Computed values

| Formula | Space group | Case | Method | Calculated VBM–CBM gap [eV] |
|---|---|---|---|---|
| RuAgRh2 | P3m1, no. 156 | with the lattice vectors of RuAgCu2 | PBEsol | 0.00 |